Simulation summary

aqueous WO2(OH)-NHWO2OH, before any attack on the bond shown by the dash; B3LYP-D4/C-PCM; W-N distance (bond to the leaving group): 1.965 Å